Simulation summary

When Ca7Rh20B14 (space group Fmmm) is calculated with r2SCAN meta-GGA, the DOS at E_F is 0.20 per eV per atom.
We ran r2SCAN meta-GGA on the lanthanum manganese iron phosphide LaMnFeP2 (space group No. 119) and found that its DOS at E_F is 0.38 per eV per atom.